Simulation summary

| compound | system | functional | remark | E − E(AbbA BccB) [meV per unit cell] |
|---|---|---|---|---|
| a bilayer of GaSe-type In2SSe (S-In-In-Se from the bottom) on InSe midway between AbbA BccB and AbbA CaaC stacking | sites lettered from the bottom, anions in capitals, strained to a common lattice | HSE06-D3(BJ) on r²SCAN+rVV10 geometries | not checked against measurements; sensitive to the layer spacing, which this method didn't relax | 29.86 |